reaction Zn(C2H5)(hfac)* → Zn(hfac)* + C2H5* on Cu(111), hfac: hexafluoroacetylacetonate
functional: harmonic transition-state theory on rev-vdW-DF2
remark: this method missed its lab check on barriers
lg(k_fwd/s⁻¹) at 200 °C: 9.5
lg(k_fwd/s⁻¹) at 300 °C: 9.9
lg(k_fwd/s⁻¹) at 400 °C: 10.2
log10 of the reverse rate coefficient in s⁻¹ per surface site at 300 °C, for unit coverages of the reacting species: 10.6
log10 of the reaction probability per gas-surface collision at 300 °C: 0.0